Computed values

PBE run on ScGa3Al2N6 (Cm), +0.75% uniaxial strain along [100] finished: E_strained − E_unstrained = 0.435 meV/atom, uniaxial stress (tension positive) = 1.659 GPa
Stillinger-Weber (force field) run on CdZn3S4 (P3m1), uniaxially strained by +1.6% along [0001] finished: E_strained − E_unstrained = 1.426 meV/atom, uniaxial stress (tension positive) = 1.307 GPa
MACE-MPA-0 (machine-learned potential) run on CdZnTe2 (R3m), (0001)-plane biaxial strain: -0.75% finished: E_strained − E_unstrained = 0.891 meV/atom, mean biaxial stress (tension positive) = -0.581 GPa
PBE run on Nb3WO8 (C2/m), uniaxially strained by +0.75% along [010] finished: E_strained − E_unstrained = 0.758 meV/atom, uniaxial stress (tension positive) = 1.988 GPa
PET-OMat-S (machine-learned potential) run on La2FeAlO6 (R-3), (0001)-plane biaxial strain: -0.8% finished: E_strained − E_unstrained = 1.357 meV/atom, mean biaxial stress (tension positive) = -2.299 GPa
SevenNet-l3i5 (machine-learned potential) run on VSnSe4, sheet, -0.5% uniaxial strain in its plane, at right angles to a shortest lattice vector finished: E_strained − E_unstrained = 0.116 meV/atom, uniaxial membrane stress (negative in compression) = -0.196 N/m
CHGNet 0.3.0 (machine-learned potential) run on W3MoO12 (Pmmm), uniaxially strained by -1% along [100] finished: E_strained − E_unstrained = 2.117 meV/atom, uniaxial stress (tension positive) = -4.838 GPa
PET-OMAD-S (machine-learned potential) run on Cd2Sn4S3Se3 (P2/m), under biaxial strain of +3% in the (100) plane, other dimensions fixed finished: E_strained − E_unstrained = 16.04 meV/atom, mean biaxial stress (tension positive) = 3.373 GPa
PBEsol run on vacancy-ordered double perovskite K2SnBr6 (Fm-3m), under biaxial strain of +1.5% in the (001) plane, other dimensions fixed finished: E_strained − E_unstrained = 1.032 meV/atom, mean biaxial stress (tension positive) = 0.410 GPa
PBE run on wurtzite GaP (P63mc), +3% biaxial strain in the (0001) plane, other dimensions held finished: E_strained − E_unstrained = 20.61 meV/atom, mean biaxial stress (tension positive) = 5.094 GPa
r²SCAN run on Ge13Si (R3m), -3% biaxial strain in the (10-10) plane finished: E_strained − E_unstrained = 23.52 meV/atom, mean biaxial stress (tension positive) = -5.772 GPa
MACE-MPA-0 (machine-learned potential) run on tausonite (SrTiO3), uniaxially strained by -3% along [111] finished: E_strained − E_unstrained = 9.722 meV/atom, uniaxial stress (tension positive) = -8.440 GPa
PET-OMat-S (machine-learned potential) run on SnSi6C7 (R3m), uniaxially strained by -1.5% along [1-100] finished: E_strained − E_unstrained = 3.040 meV/atom, uniaxial stress (tension positive) = -5.794 GPa
optB88-vdW run on CuAu-ordered Ga2SbAs (P-4m2), +1.6% biaxial strain in the (100) plane, other dimensions held finished: E_strained − E_unstrained = 5.111 meV/atom, mean biaxial stress (tension positive) = 1.816 GPa
GFN1-xTB (tight binding) run on 3R-WS2, uniaxially strained by -0.8% along [11-20] finished: E_strained − E_unstrained = 0.677 meV/atom, uniaxial stress (tension positive) = -1.612 GPa
PBE run on SrHfBi2Sb4 (P4/mmm), +2% biaxial strain in the (001) plane (remark: doubtful: it includes the strain energy of another functional's geometry) finished: E_strained − E_unstrained = -3.405 meV/atom
PBE run on zinc-blende GaAs (F-43m), +2% biaxial strain in the (001) plane, other dimensions held finished: E_strained − E_unstrained = 7.789 meV/atom, mean biaxial stress (tension positive) = 2.537 GPa
CHGNet 0.3.0 (machine-learned potential) run on Ti3C2Si (P6_3/mmc), (0001)-plane biaxial strain: +3% finished: E_strained − E_unstrained = 15.90 meV/atom, mean biaxial stress (tension positive) = 6.843 GPa
r²SCAN run on Ba3ZrTi2O9 (P4/mmm), under +1.5% shear between [100] and [001] finished: E_strained − E_unstrained = 1.072 meV/atom, tangential stress = 1.700 GPa
rigid-ion Morse (force field) run on quartz-type GeO2, uniaxially strained by +0.75% along [11-20] finished: E_strained − E_unstrained = 0.124 meV/atom, uniaxial stress (tension positive) = 0.298 GPa
optB88-vdW run on ZrO2 (P4_2/nmc), (001)-plane biaxial strain: +3.6% finished: E_strained − E_unstrained = 47.22 meV/atom, mean biaxial stress (tension positive) = 17.39 GPa
PET-OMat-S (machine-learned potential) run on 4H-SiC, (0001)-plane biaxial strain: -1% finished: E_strained − E_unstrained = 3.900 meV/atom, mean biaxial stress (tension positive) = -6.075 GPa
LDA run on In2CS (R3m), (0001)-plane biaxial strain: +1% finished: E_strained − E_unstrained = 2.376 meV/atom, mean biaxial stress (tension positive) = 1.857 GPa
rev-vdW-DF2 run on h-BN (P63/mmc), +1% uniaxial strain along [1-100] finished: E_strained − E_unstrained = 2.234 meV/atom, uniaxial stress (tension positive) = 8.226 GPa